Calculated properties

| formula | space group | case | method | average outward displacement of the defect's nearest neighbors [Å] | largest host-atom relaxation distance [Å] |
|---|---|---|---|---|---|
| ordered Hf0.375Zr0.5Ti0.125N | No. 8 | neutral missing Hf atom (V(Hf)) (site 3 of 3), 48-atom cell | DFT (r2SCAN) | 0.103 | 0.110 |
| Pd5Au2Cu | No. 139 | neutral Pd antisite on the Au site (Pd(Au)), 32-atom cell | DFT (r2SCAN) | -0.019 | 0.025 |
| CaTl2Br4 | No. 2 | neutral missing Br atom (V(Br)) (2-fold site), 35-atom cell | DFT (PBEsol) | 0.165 | 1.201 |
| TaSnSSe3 | No. 156 | neutral Sn antisite on the Ta site (Sn(Ta)), 24-atom cell | r²SCAN+D3(BJ) | 0.093 | 0.131 |
| Mo6PtGa | No. 200 | neutral missing Mo atom (V(Mo)), 32-atom cell | DFT (r2SCAN) | -0.020 | 0.152 |
| Au5Ag3In6Sn2 | Pmm2 | neutral Au-on-In antisite (site 4 of 4), 32-atom cell | DFT (r2SCAN) | -0.060 | 0.348 |
| V3Rh5 | No. 38 | neutral missing Rh atom (Va(Rh)) (site 1 of 3), 32-atom cell | DFT (r2SCAN) | -0.032 | 0.110 |
| Sr2In | I4/mmm | neutral Sr vacancy, 27-atom cell | DFT (r2SCAN) | -0.030 | 0.471 |